* niobium molybdenum oxide (Nb₂MoO₆) (P4₂/mnm): r2SCAN+rVV10 magnetic moment 0.00 Bohr magnetons per atom